DFT results

At the GGA-PBEsol level, CuMo9Ti2 (C2/m) (strained +2.25% in shear between [100] and [001]) (remark: doubtful) shows a shearing stress of 1.999 GPa.

At the GGA-PBE level, Al4Cu2NiPt (Pmm2) (strained +4.5% in shear between [001] and [010]) (remark: doubtful) shows a shearing stress of 1.018 GPa.

At the r²SCAN level, VTiW2O8 (Pmmm) (strained +1.8% in shear between [010] and [001]) (remark: doubtful) shows a shearing stress of 0.935 GPa.

At the optB88-vdW level, Al5Cu2Ag5 (P3m1) (strained +3% in shear between [1-100] and [11-20]) shows a shearing stress of 0.316 GPa.

At the PBE+D3(BJ) level, Al2PCl2Br (P2/m) (strained +4.5% in shear between [001] and [010]) (remark: doubtful: the cell may not be fully relaxed) shows a shearing stress of 0.361 GPa.

At the GGA-PBEsol level, Te (Pm-3m) (strained +4.5% in shear between [110] and [001]) shows a shearing stress of 0.152 GPa.

At the GGA-PBEsol level, cubic double perovskite MoNiSr2O6 (strained +4.5% in shear between [001] and [110]) shows a shearing stress of 3.525 GPa.

At the MACE-MPA-0 (machine-learned potential) level, NiLa2O4 (Fmmm) (strained +6.75% in shear between [001] and [110]) shows a shearing stress of 5.007 GPa.